DFT results

PET-OMat-S (machine-learned potential) predicts that In2AlGaSe4 in #1 has a transverse wave speed cT in a polycrystalline solid of 1.294 km s⁻¹ and a Debye temperature from elastic constants of 138.1 K.
PET-OMat-S (machine-learned potential) predicts that Ga2B3P5 in #8 has a transverse wave speed cT in a polycrystalline solid of 4.790 km s⁻¹ and a Debye temperature from elastic constants of 639.8 K.
PET-OMat-S+D3(BJ) (machine-learned potential) gives Na2ScSbSeS3 in #6 a transverse wave speed cT in a polycrystalline solid of 2.926 km s⁻¹ and a Debye temperature from elastic constants of 347.3 K.
PET-OMat-S (machine-learned potential) predicts that Fe6GaGe in #225 has a transverse wave speed cT in a polycrystalline solid of 2.797 km s⁻¹ and a Debye temperature from elastic constants of 405.1 K.
PET-OMAD-S (machine-learned potential) predicts that MgCdZnHgS4 in #82 has a transverse wave speed cT in a polycrystalline solid of 2.041 km s⁻¹ and a Debye temperature from elastic constants of 241.1 K.
r²SCAN predicts that Pt4Zn3Au in #42 has a transverse wave speed cT in a polycrystalline solid of 1.560 km s⁻¹ and a Debye temperature from elastic constants of 213.3 K.
r²SCAN gives Rb2Li2ZnCdSe4 in C222 a transverse wave speed cT in a polycrystalline solid of 1.890 km s⁻¹ and a Debye temperature from elastic constants of 211.6 K.
MACE-MPA-0 (machine-learned potential) gives Sc8ZnCuSe2S4 in #12 a transverse wave speed cT in a polycrystalline solid of 3.329 km s⁻¹ and a Debye temperature from elastic constants of 415.3 K.
SevenNet-0 (machine-learned potential) predicts that Ba2In2AsP in #31 has a transverse wave speed cT in a polycrystalline solid of 1.554 km s⁻¹ and a Debye temperature from elastic constants of 162.3 K.
PET-OMat-S (machine-learned potential) gives Ca4Cu3NiSi8 in #12 a transverse wave speed cT in a polycrystalline solid of 2.818 km s⁻¹ and a Debye temperature from elastic constants of 356.6 K.
PET-OMat-S (machine-learned potential) gives Nb4Cr2RuPd in Pm a transverse wave speed cT in a polycrystalline solid of 3.078 km s⁻¹ and a Debye temperature from elastic constants of 408.3 K.
GGA-PBEsol predicts that Li3ClI2 in #44 has a transverse wave speed cT in a polycrystalline solid of 1.373 km s⁻¹ and a Debye temperature from elastic constants of 152.5 K.
MACE-MPA-0 (machine-learned potential) predicts that Ag2InGaGeO6 in #5 has a transverse wave speed cT in a polycrystalline solid of 2.379 km s⁻¹ and a Debye temperature from elastic constants of 327.1 K.
SevenNet-l3i5 (machine-learned potential) predicts that SrPbTa2O7 in C2 has a transverse wave speed cT in a polycrystalline solid of 1.747 km s⁻¹ and a Debye temperature from elastic constants of 222.3 K.
PET-MAD-S 1.6 (machine-learned potential) gives Zn3CdGe2Pb2As8 in #5 a transverse wave speed cT in a polycrystalline solid of 2.240 km s⁻¹ and a Debye temperature from elastic constants of 253.4 K.
SevenNet-0 (machine-learned potential) predicts that BeCd2Hg2S5 in P1 has a transverse wave speed cT in a polycrystalline solid of 1.818 km s⁻¹ and a Debye temperature from elastic constants of 212.3 K.
MACE-MPA-0 (machine-learned potential) gives MnNi3Te2Se2 in #35 a transverse wave speed cT in a polycrystalline solid of 1.749 km s⁻¹ and a Debye temperature from elastic constants of 210.7 K.
PET-MAD-S 1.6 (machine-learned potential) predicts that Bi6Sb3AsSe4 in P1 has a transverse wave speed cT in a polycrystalline solid of 1.450 km s⁻¹ and a Debye temperature from elastic constants of 152.0 K.
PET-OMat-S (machine-learned potential) gives Mo2W6Cr in Immm a transverse wave speed cT in a polycrystalline solid of 2.862 km s⁻¹ and a Debye temperature from elastic constants of 380.7 K.
PET-OMat-S (machine-learned potential) predicts that Pd4Ni2Pt3 in #42 has a transverse wave speed cT in a polycrystalline solid of 2.026 km s⁻¹ and a Debye temperature from elastic constants of 278.6 K.
GGA-PBEsol predicts that Co2Ni3Cu in #164 has a transverse wave speed cT in a polycrystalline solid of 3.284 km s⁻¹ and a Debye temperature from elastic constants of 498.4 K.
MACE-MPA-0 (machine-learned potential) predicts that CsKAcBiTe4 in #10 has a transverse wave speed cT in a polycrystalline solid of 1.527 km s⁻¹ and a Debye temperature from elastic constants of 144.7 K.
vdW-DF3-opt1 predicts that AlAsO4 (aluminum arsenate) in #65 has a transverse wave speed cT in a polycrystalline solid of 5.297 km s⁻¹ and a Debye temperature from elastic constants of 833.6 K.
GGA-PBEsol gives FeNbGe2 in P4/nmm a transverse wave speed cT in a polycrystalline solid of 3.206 km s⁻¹ and a Debye temperature from elastic constants of 432.5 K.